Simulation summary

Sc3Pb (P63/mmc)
functional: r²SCAN
B_0: 67 GPa

NaBiF4 (P4/mmm)
functional: GGA-PBEsol
B_0: 63 GPa